Simulation summary

Q: What does scalar-relativistic PBE0 give for a single gas-phase pair of neutral Se and Kr atoms (lowest electronic state found, relative to the separate atoms) (remark: not checked against measurements)?
A: The V(r = 1.3 Å) is 47.40 eV, the V(r = 1.4 Å) is 31.55 eV, the V(r = 1.5 Å) is 20.91 eV, the V(r = 1.6 Å) is 13.81 eV, the V(r = 1.8 Å) is 6.022 eV and the V(r = 2 Å) is 2.736 eV.

Q: What does DFT (r2SCAN) give for an O atom (bonded to 2 In and 1 Zn at 1.96 to 2.11 Å) in amorphous oxide with a metal composition of In:Ga:Zn = 2:1:2 (defect-free, quenched sample 4) (remark: such values missed their lab check; a learned potential made the glass; the sign means little, as η is near 1)?
A: The ¹⁷O quadrupole coupling C_Q (eQV_zz/h) is 4.29 MHz and the η (EFG) is 1.

Task: estimate the LAK on r2SCAN geometries result for an In atom (bonded to 6 O; 2.71 Å from the defect) at interstitial H (charge +1; as a hydroxyl; nearest metals Zn at 2.2 Å, Zn at 2.4 Å, Zn at 2.5 Å, Ga at 2.5 Å and In at 2.7 Å) in amorphous oxide with a metal composition of In:Ga:Zn = 1:1:2 (remark: such values missed their lab check, which had only other elements; a learned potential made the glass).
Answer: C_Q(¹¹⁵In) 202 MHz

Task: estimate the B2GP-PLYP-D3(BJ)//ωB97X-D3(BJ) result for e + ZrCl(OH)2 → OH + ZrCl(OH)+ + 2e (dissociative ionization, gas phase) (remark: not checked against measurements).
Answer: 0 K thermochemical threshold energy 12.42 eV

Q: What does DFT (r2SCAN) give for polar orthorhombic (Pca21) HfO2 ((011) film at 0% biaxial strain, uniform polarization reversal with oxygen crossing the cation planes, through Pbcm) (remark: not checked against measurements)?
A: The energy barrier for polarization reversal is 183.8 meV per formula unit and the P_s = ΔP/2 along the c axis is 69.3 μC cm⁻².

Task: estimate the B3LYP-D4/C-PCM result for the third transition state in the aqueous cleavage of the Si-O bond of Si(OH)F2-OSiH3 (a cluster model of SiO2) by F⁻ with NH4⁺ (3 further explicit waters, etchant at 1 mol/L, its parts already together, associative path; at this point: 3 H transfers).
Answer: silicon–oxygen separation along the bond to the leaving group 1.807 Å and imaginary frequency (absolute value) 512 cm⁻¹

Q: What does r2SCAN on r2SCAN+rVV10 geometries give for the reaction Si-O + H2 → Si-H + H-O of one molecule with one Si-O bond in SiOCN (amorphous, 11 at% H, model formula Si40O40N18C10H14) (at one 1.63 Å bond picked as typical, with the attacked Si bonded to 2 O, 1 N and 1 C, and the leaving O to 2 Si at an angle of 126° to the bond) (remark: not checked against measurements; the glass is a bond-switching model)?
A: The encounter complex energy relative to the infinitely separated molecule and glass is -0.03 eV.

Task: estimate the PBEsol on HSE06 geometries result for chromium at an interstitial site in diamond cubic Si (charge +1, spin 5/2, about Td symmetry, nucleus: Si with 4 Si at 2.35 to 2.42 Å and 1 Cr at 2.75 Å, 2.75 Å from the atom with the most spin, mean of 6 alike) (remark: the isotropic part lacks core polarization).
Answer: isotropic ²⁹Si hyperfine parameter A_iso 1.36 MHz and anisotropic HF interaction constant b for ²⁹Si (defined by A∥ = a + 2b) -1.65 MHz

Q: What does rev-vdW-DF2 give for an ordered monolayer of the phosphonic acid C12H27O3P (R-PO(OH)2 → RPO3* + H2, R = dodecyl) on clean (100) facet of TiN (3.2 molecules per nm², 2 per cell) (remark: not checked against measurements)?
A: The energy of reaction per attached molecule starting from the unfunctionalised substrate and the gas (negative if downhill) is -3.90 eV, the SAM formation energy per area vs the unfunctionalized surface and gas-phase precursor (favorable when negative) is -12.5 eV/nm² and the surface work function prior to functionalisation is 3.18 eV.

Q: What does DFT (r2SCAN) give for Ir [Fm-3m] (under a constant hydrostatic pressure of 4 GPa, in shear on (111) along [11-2], other stresses relaxed, stress and strain counted from the hydrostatic state)?
A: The enthalpy per atom relative to the unsheared state at a shear strain of 1.4% is 1.9 meV atom⁻¹, the enthalpy per atom relative to the unsheared state at a shear strain of 3.5% is 11.6 meV atom⁻¹, the enthalpy per atom relative to the unsheared state at a shear strain of 7% is 44.7 meV atom⁻¹ and the enthalpy per atom relative to the unsheared state at a shear strain of 10.5% is 95.0 meV atom⁻¹.

Q: What does DFT (r2SCAN) give for an O atom (bonded to 1 In, 1 Ga and 1 Zn; 3.46 Å from the defect) at an O vacancy holding one H (charge -1; as H on metal; the missing O was bonded to 2 In and 1 Zn; nearest metals In at 1.9 Å, In at 2.0 Å, In at 2.6 Å, Ga at 3.2 Å and Ga at 3.3 Å) in melt-quenched amorphous InGaZnO4 (quench rate 270 K/ps) (remark: such values missed their lab check; a learned potential made the glass; metals trap two of the electrons, and in HSE06 such forms are almost never as stable as charge +1; includes a lasting rearrangement of the glass)?
A: The ¹⁷O quadrupole coupling C_Q (eQV_zz/h) is 4.30 MHz and the η (EFG) is 0.07.

Q: What does RPBE ΔSCF on r2SCAN+rVV10 geometries give for a surface Mo atom (bonded to 10 Mo, and to 2 F and W of the adsorbate; 0.1 Å below the adsorbate-free surface's top heavy atom) beside intact adsorbed WF6 on clean Mo(110) surface (coverage 0.89 per nm²) (remark: its lab check passed, but had no case like this; partly dissociated, with a bond stretched by over 18%; at best metastable, as a reacted form is lower)?
A: The Mo 3d5/2 binding energy (referenced to the Fermi level, calibrated to one measured line) is 227.88 eV and the Mo 3d5/2 chemical shift referenced to the substrate's own Mo 3d5/2 line is -0.02 eV.

Task: estimate the transition-state theory on ωB97M-V//r2SCAN+rVV10 result for the reaction O-[C4H12NSi]* + Ru(dmpd)2 → O-Ru(dmpd)* + [C4H12NSi]dmpd (Ru(dmpd)2 = bis(2,4-dimethylpentadienyl)ruthenium) at a full inhibitor layer of bis(dimethylamino)dimethylsilane (bound by SiMe2(NMe2)2 + H* → SiC4H12N* + C2H7N; 2.1 per nm²), less one molecule per cell, on a-SiO2 (4.1 OH/nm²) (1.45 nm² cell, gas at 10 Pa) (remark: not checked against measurements; from a constrained structure, not a true saddle; one patch of a glass that a learned potential made; the final products' energy is unknown; the reference layer relaxed to a lower form; the slab has a lower form; with estimated vibrations).
Answer: log10 of the site-normalized net reaction rate in s⁻¹ at 150 °C, with competing channels neglected -46.5, log10 of the site-normalized net reaction rate in s⁻¹ at 250 °C, with competing channels neglected -37.9 and log10 of the site-normalized net reaction rate in s⁻¹ at 350 °C, with competing channels neglected -32.0

Q: What does PBEsol ΔSCF on HSE06 geometries give for a Hf atom (bonded to 8 O at 2.05 to 2.49 Å; 5.9 Å into the amorphous HfO2 from the interface) in a stack of a-HfO2/a-InGaZn4O7 stack (remark: atoms' shifts narrowly missed their lab check; one small model of the interface; the frozen core made Hf's shifts 21% too large in test molecules)?
A: The Hf 4f CLS vs. mean BE inside a-HfO2 is -0.27 eV, the ΔE_B(Hf 4f, initial state) relative to the amorphous HfO2 interior mean is -0.25 eV and the ΔBE(Hf 4f) from final-state screening (vs. a-HfO2 interior average) is -0.02 eV.

Q: What does transition-state theory on r2SCAN+rVV10 give for the reaction Si-N + NH3 → Si-NH2 + H-N of one molecule with one Si-N bond in SiBCN (amorphous, 8 at% H, model formula Si28B24N54C8H10) (at one 1.84 Å bond picked for a low transition state and for a low product, with the attacked Si bonded to 4 N, and the leaving N to 3 Si at angles of 108° and 129° to the bond) (remark: not checked against measurements; the glass is a bond-switching model; this glass's gap and easiest reactions may be those of defects; may be several orders of magnitude too high; no tunnelling or back reaction)?
A: The log10 of the rate constant in s⁻¹ from the pre-reaction complex at 25 °C is 1.5 and the log10 of the reaction rate per bond in s⁻¹ at 25 °C, in equilibrium with the gas at 1 bar is 1.5.

Task: estimate the r2SCAN+rVV10 result for B-substituted Al0.75Sc0.25N in the layered hexagonal phase, kept flat, with B at 8.33% cation-site occupancy (clamped to the wurtzite phase's (0001) plane at -2% biaxial strain, one quasi-random Al32Sc12B4N48 cell).
Answer: mean Bader net atomic charge on aluminum 2.51 e, mean Bader net atomic charge on boron 2.28 e, mean Bader net atomic charge on scandium 1.86 e and mean Bader net atomic charge on nitrogen -2.33 e

Task: estimate the DFT-LDA result for polar orthorhombic (Pca21) Hf0.5Zr0.5O2 with Ce on 12.5% of the cation sites ((111) film at +2% biaxial strain, one quasi-random Hf14Zr14Ce4O64 cell) (remark: not checked against measurements).
Answer: a-axis length 5.269 Å, lattice constant b 5.096 Å and c-axis length 5.111 Å

Q: What does optB86b-vdW on r2SCAN geometries give for Mg impurity in TiC [Fm-3m] (rich limits set by the pure elements or spontaneous vacancies, ignoring other compounds) (remark: not checked against measurements)?
A: The equilibrium interstitial diffusion activation energy Q in the Ti-rich limit, measured from its lowest-energy site is 6.02 eV and the equilibrium interstitial diffusion activation energy Q in the C-rich limit, measured from its lowest-energy site is 6.88 eV.

Q: What does HSE06 (relaxed in HSE06) give for interstitial O in amorphous In-Ga-Zn oxide (In:Ga:Zn = 3:2:1) (at a site where it rests at charge 0 as a peroxide ion, with O bonded to Ga at 1.94 Å, Ga at 2.00 Å, and O bonded to Zn at 1.97 Å, Zn at 2.35 Å, Fermi level at the conduction band minimum, against ½O2) (remark: a learned potential made the glass; not checked against measurements, and a related check on crystals missed; one site in one model)?
A: The formation energy in charge state 0 is 1.17 eV, the formation energy in charge state -1 is 0.45 eV and the formation energy in charge state -2 is -0.60 eV.

Q: What does DFT (r2SCAN) give for an O vacancy with 2 N in place of 2 O beside it near the interface of amorphous Al2O3 on amorphous InGaZnO4 (6.4 Å into the amorphous InGaZnO4 from interface 1) (remark: one site in one model; a metastable level in HSE06; the glass itself may hold the carrier; includes a wider rearrangement of the stack; the same calculation in HSE06 missed its lab check)?
A: The (+2/+1) charge transition level above the VBM of amorphous InGaZnO4 is 0.94 eV and the (+1/0) charge transition level above the VBM of amorphous InGaZnO4 is 0.39 eV.

Task: estimate the DFT (r2SCAN) result for an O atom (bonded to 2 In and 1 Ga; to 2 In and 2 Ga without the defect; 3.34 Å from the defect) at an O vacancy (charge +2; the missing O was bonded to 1 In, 2 Ga and 1 Zn; nearest metals Ga at 2.4 Å, Zn at 2.5 Å, In at 2.5 Å, Ga at 2.8 Å and Ga at 3.6 Å) in amorphous oxide with a metal composition of In:Ga:Zn = 1:2:1 (remark: such values missed their lab check; a learned potential made the glass).
Answer: ¹⁷O quadrupole coupling C_Q (eQV_zz/h) -1.82 MHz and η (EFG) 0.85

Q: What does DFT-LDA give for O-substituted wurtzite Ga0.75Sc0.25N (anion-site fraction 12.5%) with compensating cation vacancies (cation-site fraction 4.17%) (stress-free, one quasi-random Ga34Sc12N42O6 cell) (remark: not checked against measurements)?
A: The ε_⊥(0) relative to c at fixed strain is 10.20 and the static dielectric constant parallel to c at constant strain, ε_∥^S is 12.57.

Task: estimate the DFT (r2SCAN) result for W on Ru's site at the antiphase boundary on (112) in RuAl [Pm-3m] (with a shift of 1/2[11-1], after sliding sideways from the ideal structure) (remark: not checked against measurements).
Answer: segregation energy at the site closest to the fault plane (negative = bound) -1.073 eV

Task: estimate the transition-state theory on ωB97M-V//r2SCAN+rVV10 result for the reaction Ru(CO)3(tmm·H)* + H2 → RuH(CO)3* + tmm·H2 on β-Si3N4(0001) with 6.0 OH and 6.0 NH per nm², carrying the product of O-H* + Ru(tmm)(CO)3 → O-Ru(CO)3(tmm·H)* (1.50 nm² cell, gas at 10 Pa) (remark: not checked against measurements; the slab has a lower form; with estimated vibrations).
Answer: log10 of the forward rate constant from the adsorbed state (s⁻¹) at 250 °C -3.0

Q: What does B2GP-PLYP-D3(BJ)//ωB97X-D3(BJ) give for the reaction CuCl(PH3)(g) → CuCl(g) + PH3(g) (remark: not checked against measurements)?
A: The bond cleavage energy at 0 K is 1.87 eV.

Q: What does LAK on r2SCAN geometries give for an O atom (bonded to 2 In, 1 Ga and 1 Zn; to 1 In, 1 Ga and 1 Zn without the defect; 3.80 Å from the defect) at an O vacancy holding one H (charge -1; as H on metal; the missing O was bonded to 3 In and 1 Zn; nearest metals In at 2.2 Å, In at 2.2 Å, Zn at 2.3 Å, In at 2.3 Å and Ga at 3.2 Å) in amorphous In-Ga-Zn oxide (In:Ga:Zn = 4:2:3) (remark: such values missed their lab check; a learned potential made the glass; it may ionize in a larger cell; metals trap two of the electrons, and in HSE06 such forms are almost never as stable as charge +1)?
A: The ¹⁷O quadrupole coupling C_Q (eQV_zz/h) is -2.56 MHz.

Task: estimate the harmonic transition-state theory on optB88-vdW//rev-vdW-DF2 result for *AlH(CH3)2 → *AlH(CH3) + *CH3 on the Al-terminated (110) facet of Al3Ta (remark: the same calculation in rev-vdW-DF2 missed its lab check on barriers).
Answer: log10 of the forward rate constant in s⁻¹ at 200 °C 7.8, log10 of the forward rate constant in s⁻¹ at 300 °C 8.8, log10 of the forward rate constant in s⁻¹ at 400 °C 9.4, log10 of the site-normalized backward rate constant in s⁻¹ at unit coverages, 300 °C 9.6 and log10 of the reaction probability per incident gas molecule at 300 °C 0.0

Task: estimate the rev-vdW-DF2 result for AlBr2I adsorbed on Al3Sc(111) exposing both Al and Sc atoms (remark: this method missed its lab check; some starts fell apart, so it may be short-lived).
Answer: adsorption energy, with more negative values meaning stronger binding -2.26 eV and E_form using solid Al and HBr, HI and H2 gases as references -5.16 eV

Q: What does B2GP-PLYP-D3(BJ)//ωB97X-D3(BJ) give for the reaction SiH2(OH)(g) → SiH2(g) + OH(g) (remark: not checked against measurements)?
A: The bond cleavage energy at 0 K is 4.30 eV.

Q: What does DFT (r2SCAN) give for a Ga atom (bonded to 4 O at 1.82 to 1.99 Å) in amorphous oxide with a metal composition of In:Ga:Zn = 1:3:2 (defect-free, quenched sample 5) (remark: such values missed their lab check; a learned potential made the glass)?
A: The ⁷¹Ga NMR quadrupolar coupling parameter C_Q is 25.3 MHz and the η (EFG) is 0.76.

Task: estimate the DFT (r2SCAN) result for silicon incorporated on the zirconium sublattice in HfZrO4 [P21] (an ordered alloy).
Answer: Bader charge of the Si atom in charge state 0 3.28 e, Bader charge of the Si atom in charge state -1 2.50 e and Bader charge of the Si atom in charge state -2 1.84 e

Task: estimate the r2SCAN+rVV10//rev-vdW-DF2 result for surface-bound CN on silicon-terminated CoSi2(111) (remark: the same calculation in rev-vdW-DF2 missed its lab check).
Answer: formation energy taking CH4(g), NH3(g) and H2(g) as reference states 2.69 eV